First-principles data

| Compound | Symmetry | System | Functional | Remark | Result |
|---|---|---|---|---|---|
| Ag lattice-matched in-plane to an Pt(100) substrate | - | - | rev-vdW-DF2 | the same calculation in r2SCAN+rVV10 missed its lab check on wetting | ΔE$_{f}$ (ML 1) per atom vs. unstrained bulk metal, negative for wetting -0.49 eV; per-atom energy of added monolayer 2 with the unstrained bulk metal as zero -0.03 eV; per-atom energy of added monolayer 3 with the unstrained bulk metal as zero 0.01 eV; formation energy of the first monolayer per unit area, from the bulk metal and the bare substrate -1.01 J/m²; adsorption energy per atom of the first monolayer, free-atom reference (positive = exothermic) 3.26 eV; E$_{buried}$ − E$_{overlayer}$ per film atom, for the first monolayer under the top substrate layer 0.58 eV |
| amorphous InGaZnO4 (cooled at 3 K/ps) | - | In atom (neighbours O at 2.00, 2.06 and 2.23 Å; H at 1.83 Å; nearest metal Zn at 3.24 Å; 1.83 Å from the defect) at an O vacancy holding one H (charge +1; as H on metal; the missing O was bonded to 2 In and 1 Zn; nearest metals Zn at 2.1 Å, In at 2.1 Å, In at 2.1 Å, Ga at 3.0 Å and Zn at 3.5 Å) | HSE06 on r²SCAN geometries | such values missed their lab check, which had only other elements; a learned potential made the glass | indium-115 quadrupolar coupling C_Q -364 MHz; electric field gradient asymmetry parameter 0.74 |
| B in place of one Si atom 1.5 Å below the Si-terminated CoSi2(111) surface | - | - | RPBE on rescaled rev-vdW-DF2 geometries | the same calculation in rev-vdW-DF2 missed its lab check on pure metals; the thin clean slab is slightly more stable with its upper planes slid; reference state: a whole plane shifted sideways, so it may depend on the slab's size | impurity segregation energy, E(this site) − E(same site type 6.1 Å deep) -0.05 eV |
| amorphous SiO$_{2}$ with 4.1 OH per 100 Å² of surface | - | reaction O-H* + Hf(MeCp)2Me2 → O-Hf(MeCp)2Me* + CH4 (Hf(MeCp)2Me2 = dimethylbis(methylcyclopentadienyl)hafnium) at a full inhibitor layer of (dimethylamino)trimethylsilane (bound by SiMe3(NMe2) + H* → SiC3H9* + C2H7N; 2.8 per nm²), 1.45 nm² cell, gas at 10 Pa | transition-state theory on optB88-vdW//r²SCAN+rVV10 | not checked against measurements; from a constrained structure, not a true saddle; one patch of a glass that a learned potential made; the slab has a lower form; with estimated vibrations | Arrhenius activation energy referenced to the adsorbed state at 250 °C 2.31 eV; log10 k$_{fwd}$ (k$_{fwd}$ in s⁻¹, adsorbed reactant) at 250 °C -10.1; log10 γ (γ = reaction probability per collision) at 250 °C -21.0 |
| gaseous SiH4 | - | name: silane | PBE0-D3(BJ)//ωB97X-D3(BJ) | - | vertical ionization potential 12.42 eV |
| H$_{2}$O* + O* → 2 OH* on the Ir(111) surface | - | - | harmonic transition-state theory on r²SCAN+rVV10//rev-vdW-DF2 | the same calculation in rev-vdW-DF2 missed its lab check on barriers | 200 °C forward rate constant per site at unit coverages, log10(k/s⁻¹) 7.0; 300 °C forward rate constant per site at unit coverages, log10(k/s⁻¹) 7.9; 400 °C forward rate constant per site at unit coverages, log10(k/s⁻¹) 8.5 |
| tetragonal (P42/nmc) ZrO2 with Gd on 6.25% of the cation sites and compensating vacancies on 1.56% of the O sites | - | clamped to the polar phase's (001) plane at -2% biaxial strain, in its own lowest orientation, one quasi-random Zr30Gd2O63 cell | r²SCAN+rVV10 | - | average transverse effective charge Z*$_{T}$ of Gd 4.08 e; average transverse effective charge Z*$_{T}$ of Zr 5.44 e; average transverse effective charge Z*$_{T}$ of O -2.72 e |
| free-standing (100) slab of antipolar orthorhombic (Pbca) HfO$_{2}$ with 4 cation layers | - | indexed on a 10.0 × 5.2 × 5.0 Å cell, bare | LDA on r²SCAN+rVV10 geometries | not checked against measurements | E$_{rel}$ of the parent crystal (reference: bulk monoclinic P21/c) 28.9 meV per cation |
| fcc Al Σ9 (221)[1$\bar{1}$0] symmetrical tilt grain boundary containing Cu | - | interstitial, 4.18 solute atoms per nm² | LAK + Landauer transport | the same calculation in r2SCAN missed its lab check on pure metals' clean boundaries; the solute changed the boundary's structure; may not be converged | added area-specific resistance vs. the undoped boundary 0.030 fΩ m²; AR 0.424 fΩ m²; 1 − T̄ (T̄ = mean electron transmission probability) 36.4 %; Landauer–Büttiker conductance per unit area 0.8594 ×10¹⁵ S/m² |
| reaction BeS(g) → Be(g) + S(g) | - | - | r²SCAN-D4//ωB97X-D3(BJ) | not checked against measurements | bond dissociation energy (BDE) at 0 K 3.59 eV |
| c-boron phosphide | - | tantalum interstitial defect (Ta$_{i}$) | G0W0@r²SCAN + r²SCAN relaxation energies | a lower state may be missing; spin-orbit coupling matters here, and is left out; less sure for a partly filled d or f shell; not converged with the cell's size; not checked against measurements | (+/0) thermodynamic transition level above the valence band edge 1.20 eV; (0/-) thermodynamic transition level above the valence band edge 1.73 eV |
| scission of chemisorbed RuH$_{2}$(PF$_{3}$)$_{3}$ into adsorbed RuH$_{2}$(PF$_{3}$)$_{2}$ and adsorbed PF$_{3}$ on CsCl-type RuSi(110) with Ru/Si termination | - | - | harmonic transition-state theory on rev-vdW-DF2 | this method missed its lab check on barriers | log10 of the forward rate constant in s⁻¹ at 200 °C 5.3; log10 of the forward rate constant in s⁻¹ at 300 °C 6.5; log10 of the forward rate constant in s⁻¹ at 400 °C 7.3; log₁₀(k_−1/s⁻¹), reverse step, per site with θ = 1 for each reacting adsorbate, T = 300 °C 1.7 |
| GeH$_{4}$ on clean Rh(111) | - | coverage 1.01 per nm², reacted: split into GeH (on Rh) and 3 × H (on Rh), 3 Ge-H bonds opened | vdW-DF2 | the same calculation in r2SCAN+rVV10 missed its lab check | adsorption energy of the reacted state relative to the gas-phase molecule (negative if exothermic) -2.27 eV |
| Cu on Zr's site in amorphous Zr41Si11N48 | - | mean over sites | PBEsol on r²SCAN geometries | not checked against measurements; a learned potential made the glass | site-substitution energy against elemental bulk Cu and Zr 3.72 eV |
| Ga-Zn-O in the amorphous phase (Ga:Zn at. ratio 1:2) | - | Zn atom (neighbours O at 1.92, 1.93, 1.94 and 2.28 Å; nearest metal Ga at 2.72 Å; 2.33 Å from the defect) at an O vacancy (charge +1; the missing O was bonded to 1 Ga and 2 Zn; nearest metals Ga at 1.7 Å, Zn at 2.0 Å, Zn at 2.3 Å, Ga at 3.2 Å and Ga at 3.5 Å) | HSE06 on r²SCAN geometries | not checked against measurements; a learned potential made the glass; the isotropic part lacks core polarization; this form is never the stable one in HSE06 | ⁶⁷Zn isotropic hf coupling -4.9 MHz; ⁶⁷Zn hyperfine tensor eigenvalue closest to zero -2.6 MHz; principal value of A(⁶⁷Zn) with the second-largest magnitude -5.2 MHz; ⁶⁷Zn hyperfine tensor eigenvalue of greatest magnitude -6.8 MHz |
| silicon (Si) | - | pair made of a copper interstitial defect and aluminum on a lattice site (Cu$_{i}$–Al$_{Si}$), charge 0, atom: Cu with 1 Al at 2.37 Å and 9 Si at 2.48 to 2.85 Å, part of the defect | r²SCAN ΔSCF | such values missed their lab check, which had only other elements; one k-point can split like atoms by about 0.3 eV | Cu 2p core-level binding energy shift relative to interstitial Cu in charge state +1 -0.56 eV; initial-state contribution to the Cu 2p core-level shift relative to interstitial Cu in charge state +1 -0.56 eV; Cu 2p XPS shift due to final-state effects (referenced to interstitial copper in the +1 charge state) 0.00 eV |
| hydrogen interstitial defect in a-In-Zn-O, In/Zn = 5/1 | - | 174-atom sample no. 5, Fermi level at the conduction band minimum, against ½H2 | HSE06 (relaxed in HSE06) | a learned potential made the glass; not checked against measurements | E$_{form}$ (q = +1, most stable site) -1.60 eV; defect formation energy at the lowest-energy site (q = -1, only the hydride counted for q = -1) 0.86 eV |
| reaction Si2H6* + Cl* → SiH3SiH2* + HCl* on Mo/Si-terminated tetragonal MoSi2(110) | - | - | RPBE//rev-vdW-DF2 | an adsorbate has partly split | transition-state energy relative to the separately adsorbed reactants 1.13 eV |
| Ti(CH3)Cp adsorbed on Al-terminated Al3Ti(110) | - | - | RPBE//rev-vdW-DF2 | the same calculation in rev-vdW-DF2 missed its lab check | formation energy E$_{f}$ with respect to solid titanium and gaseous CH$_{4}$ and H$_{2}$ 6.22 eV |
| In-Zn-O in the amorphous phase (In:Zn at. ratio 2:1) | - | O atom (bonded to 2 In and 1 Zn; 3.12 Å from the defect) at an O vacancy (charge +2; the missing O was bonded to 3 In; nearest metals In at 2.2 Å, In at 2.2 Å, In at 2.8 Å, In at 3.3 Å and In at 3.6 Å) | DFT-r2SCAN | such values missed their lab check; a learned potential made the glass; includes a lasting rearrangement of the glass | C_Q(¹⁷O) 4.98 MHz; electric field gradient asymmetry parameter 0.46 |
| diamond-cubic Ge | Fd-3m | Co on Ge's site, net spin 1 μB at charge 0 and 2 μB at charge -1 | DFT-HSE06 | may be a broken-symmetry spin state; depends on the cell's size; such energies were too low in their lab check | vertical PL energy, conduction band electron captured by the defect at q = 0 0.61 eV; vertical optical transition energy for electron ionization at q = -1 0.67 eV; vertical transition energy for radiative hole capture, initial charge state -1 0.12 eV; vertical optical ionization energy, hole to the valence band, initial charge state 0 0.18 eV |
| hexagonal Al$_{3}$CZr$_{5}$ | P6$_{3}$/mcm | r2SCAN structure | LAK + Boltzmann transport with a constant relaxation time | the same calculation in r2SCAN missed its lab check on Hall coefficients for a constant mean free path; so anisotropic that a polycrystal's value can lie far from the mean | weak-field ordinary Hall coefficient at 295 K with the magnetic field along the a axis -4.67 ×10⁻¹⁰ m³/C; 295 K low-field ordinary Hall coefficient (B along c, electrons negative, holes positive) 15.1 ×10⁻¹⁰ m³/C; 295 K ordinary Hall coeff. (low field, avg. over directions, − for electrons, + for holes) 1.93 ×10⁻¹⁰ m³/C |
| gaseous Sn(OiPr)2 | - | - | PBE0-D3(BJ) | - | smallest Sn-O interatomic distance, central atom to ligand 1.965 Å; longest Sn–O coordination distance at the Sn center 1.986 Å; IAO net atomic charge on the central tin atom 0.94 e; Q$_{Bader}$ of the central Sn 1.30 e |
| Ga-Zn-O in the amorphous phase (Ga:Zn at. ratio 5:1) | - | Ga atom (neighbours O at 1.85, 1.91 and 1.92 Å; nearest metal Zn at 2.86 Å; 1.73 Å from the defect) with the most spin in its sphere at an O vacancy holding two H (charge +1; as H2; the missing O was bonded to 3 Ga; nearest metals Ga at 1.7 Å, Ga at 2.6 Å, Ga at 2.8 Å, Ga at 2.9 Å and Ga at 3.4 Å) | LAK on r²SCAN geometries | a learned potential made the glass; this form is never the stable one in HSE06 | s-orbital spin population in the atom's PAW sphere 0.207 electrons; p-projected spin density integrated over the atomic PAW sphere 0.133 electrons; l = 2 spin population in the atom's PAW augmentation sphere -0.005 electrons |